Calculated properties

## K2HgTe2 in C2/m, (010) surface, 7.0 Å film
HSE results
ionization energy: 5.29 eV

## Ba6Pt2PdAu in R3
GGA-PBEsol results
density of states within about 0.4 eV of the Fermi level: 0.597 states/eV per atom

## AgBSe2 (1 1 0) in I-42d, tetragonal, 6.0-Å-thick slab
HSE results
surface energy: 0.17 J/m2

## InLa2Ge in Amm2, orthorhombic
N12 results
density of states within about 0.4 eV of the Fermi level: 1.006 states/eV per atom

## CdZn4S4Se in I-4m2, (100) surface, 5.8 Å film
HISS results
calculated band gap: 3.38 eV

## AgLi2AsSe2S2 in Fmm2, orthorhombic
r²SCAN results
bulk modulus: 36 GPa

## ZrHfS4 in C2/c, monoclinic, sheet, 1 monolayer
r²SCAN+D3(BJ) results
electron affinity: 5.18 eV

## SnCa2O4 in Pbam, orthorhombic
HSE12s results
calculated band gap: 4.79 eV
lab value: band gap 5.05 eV

## RhAsTe (0 1 0) in P2_1/c, monoclinic, 12.3-Å-thick slab
r²SCAN results
remark: doubtful: the gap is so narrow that the bands may be crossed or inverted
calculated smallest direct gap: 0.214 eV

## UO2 in Fm-3m, cubic, hydrogen-for-oxygen substitution, 1 out of 16
GGA-PBEsol results
lattice constant a: 5.356 Å
mean distance from the doped site to its 4 nearest neighbours: 2.348 Å
change in volume per atom: 0.028 %

## NiRuY2 in Fm-3m, cubic, neutral nickel monovacancy, supercell size: 32 atoms, reference: pure elements
SevenNet-l3i5 (machine-learned potential) results
defect formation energy: 0.71 eV

## Pt5In in P-62m, Co substituting for Pt (next to 3 In and 9 Pt), 6.67% Co
HISS results
density of states within about 0.4 eV of the Fermi level: 0.450 states/eV per atom
spin polarisation near the Fermi level: -20.64 %
net spin moment of the cell: 4.8 μB
largest spin moment on one atom: 2.632 μB